Simulation summary

cadmium zinc iron sulfide Cd2Zn5Fe2S10 (P-4)
functional: r2SCAN+rVV10
volume: 20.8 Å³/atom

AlMgPO (Cmc2_1)
functional: r2SCAN+rVV10
formation energy: -1.79 eV/atom

Mn2O5S (I4_1/amd)
functional: r2SCAN+U
density: 3.73 g/cm³

Cd4Rb3P2F5 (I4/mmm)
functional: r2SCAN
bulk modulus: 57 GPa

lithium iron iridium arsenide Li3Fe2IrAs3 (Pmmn), (001) face
functional: r2SCAN
surface energy: 0.39 J/m2

manganese iron silicide MnFeSi5 (Imma)
functional: r2SCAN
net magnetic moment: 0.00 μB/atom

manganese iron hafnium nitride MnFeHfN3 (Cm)
functional: r2SCAN
largest atomic moment: 3.62 μB
magnetisation: 0.00 T

VSCl (I41md)
functional: PBEsol with ACBN0's U's
mean U of the most electronegative anion's p shell by ACBN0: 4.1 eV

Cs12GaGe4NbS18 (Cm)
functional: derived from DFT (r2SCAN)
band gap of the r2SCAN run from which G0W0 starts: 1.05 eV

NbFeO2F4 (Pc)
functional: r2SCAN+U+rVV10
volume: 13.1 Å³/atom

Zn3(AsO4)2 (Cmce)
functional: r2SCAN+rVV10
formation energy: -1.57 eV/atom

copper gold tantalum selenide CuAuTa2Se5 (Pm)
functional: r2SCAN+rVV10
formation energy: -0.66 eV/atom

cobalt nickel germanide Co3Ni24Ge5 (Pm-3m)
functional: r2SCAN
volume: 10.9 Å³/atom

TiAlLaSrO6 (F-43m)
functional: B3LYP
net magnetic moment: 0.00 μB/atom

Sc3Ga5O12 (Ia-3d)
functional: r2SCAN
bulk modulus: 181 GPa

thulium telluride Tm2Te (P6_3/mmc)
functional: PBEsol
bulk modulus: 58 GPa

iron arsenide Fe7As17 (C2/m), double counting: fixed, bands: r2scan, kelvin: 600
functional: r2SCAN+DMFT at 600 K with a fixed double counting
magnetic ions' share of the states at the poorer edge of the gap by DMFT, taken as 0 if there is no gap or a wide band sets it: 0.00 %

Mn2ZnNa8O3F8 (P3m1)
functional: r2SCAN+U
density: 3.41 g/cm³
energy above competing phases: 26 meV/atom

ZrNiAsH (P-6m2)
functional: r2SCAN
net magnetic moment: 0.00 μB/atom

Mn-Pd-Ga compound Mn2PdGa (I4/mmm)
functional: r2SCAN
formation energy: -0.34 eV/atom

silver aluminum oxide AgAlO2 (Pna2_1), (210) face
functional: r2SCAN
remark: may be polar
surface energy: 1.32 J/m2

niobium oxide Nb5O7 (P4/mmm)
functional: r2SCAN, harmonic
lowest optical phonon at Γ (negative if imaginary) by r2SCAN: 140 cm⁻¹
highest phonon at Γ without the LO shift by r2SCAN: 579 cm⁻¹
lowest phonon among the waves that double the cell (negative if imaginary) by r2SCAN: 63 cm⁻¹
most imaginary phonon (negative, or 0 if there is none) by r2SCAN: 0 cm⁻¹
top of the phonon spectrum by r2SCAN: 676 cm⁻¹
mean phonon frequency by r2SCAN: 344 cm⁻¹

molybdenum tin arsenide MoSn3As6 (P2_1)
functional: r2SCAN+rVV10
net magnetic moment: 0.00 μB/atom

V3As2Se3 (P21/m)
functional: r2SCAN+rVV10
density: 5.76 g/cm³
energy above competing phases: 55 meV/atom
cohesive energy: 4.40 eV/atom
states at Fermi level: 0.29 per eV per atom